Compound & Case & Functional & Remark & Solution energy (taking up bixbyite Sm2O3 and giving off monoclinic HfO2) [eV per Sm] \\
\hline
unsupported (001) nanosheet comprising 6 cationic layers of orthorhombic Pca21-HfO2 & polar axis along c, 1×2 supercell (52 Å²) with 2 OH⁻ adsorbed on the positive surface and 2 H⁺ on the negative surface, 2 Sm substituting for Hf and 1 oxygen vacancy, dopants in the outermost cation layer of the positive polar surface & one-shot HSE06 on r²SCAN+rVV10 orbitals and geometries & not checked against measurements; includes a lasting rearrangement of the host & -0.462 \\